First-principles data

Calculations on 2H β-GaSe with HSE06@PBE yield a computed band gap of 1.60 eV. Experiment gives it a band gap of 2.04 eV (hexagonal).
With DFT-HSE06, we obtain for orthorhombic ordered Hg0.75Zn0.25Te (#65) a computed band gap of 0.00 eV.